According to r²SCAN-L, BaGeAs in P-6m2 has a near-Fermi-level density of states (DOS, window half-width ≈ 0.2 eV) of 0.428 states/eV per atom and a ⟨v_F⟩ of 6.684 10⁵ m/s.
At the DFT (r2SCAN) level, the CaBi(10-10) surface in P6_3/mmc (16.8 Å thick) (remark: doubtful) shows a near-Fermi-level density of states (DOS, window half-width ≈ 0.2 eV) of 0.280 states/eV per atom.
According to DFT (r2SCAN), TaRh3 in R-3m has an a of 5.483 Å, a lattice parameter c of 19.95 Å, a ρ of 14.09 g/cc, a mean nearest-neighbor separation of 2.701 Å and a minimum interatomic distance of 2.695 Å.
At the DFT (PBEsol) level, Se on the S site (site 7 of 12) in GeS2 in Pc (1/24 substitution) shows an a of 6.788 Å, a b of 22.64 Å, a lattice parameter c of 6.792 Å, an average of the 2 shortest interatomic distances from the doping site of 2.367 Å and a per-atom volume change ΔV/V_0 of 0.549 %.
At the hybrid DFT (HSE06) level, a neutral Mo vacancy in a sheet of CoTeMoO6 (36-atom host supercell) (remark: not the ground state; doubtful) shows an electron affinity χ of 4.56 eV.
According to GAM, Si on the Ni site in spinel Ni2GeO4 (1/8 substitution) (remark: doubtful: the moment doesn't fit the electron count, so bands are partly filled on this k-mesh) has a M_tot per cell of 13.88 μB and a maximum site-projected spin moment of 1.516 μB.
According to r²SCAN+D3(BJ)-ATM, Al on the Ge site in Cu2ZnGeTe4 in I-4 (1/5 substitution) has a computed occupied-unoccupied gap of 0.000 eV.
At the DFT (PBEsol) level, the Mg3ZnO4(100) surface in Imm2 (5.2 Å thick) shows an electron affinity χ of 2.88 eV.
At the PET-OMat-S (machine-learned potential) level, a neutral Nb vacancy (site 3 of 3) in Nb7Ru in I4/mmm (32-atom host supercell, Nb-rich regime) shows an E_f of 3.15 eV.
At the DFT (PBEsol) level, Cs3F2Cl in P-3m1 shows a computed VBM–CBM gap of 4.99 eV.
At the DFT (r2SCAN) level, ZnSiO3 in R3m shows an a of 3.129 Å, a lattice parameter c of 16.62 Å, a ρ of 5.002 g/cc, a mean nearest-neighbor separation of 1.785 Å and a minimum interatomic distance of 1.667 Å. In experiments on ZnSiO3 (amorphous), the density is 3.86 g/cm³ (glass).
At the PET-OMat-S (machine-learned potential) level, a neutral S vacancy (next to 2 Sn and 1 V) in VSnPtS6 in Cm (27-atom cell, from the pure elements) (remark: doubtful: it includes the strain energy of another functional's geometry) shows an E_f of 0.85 eV.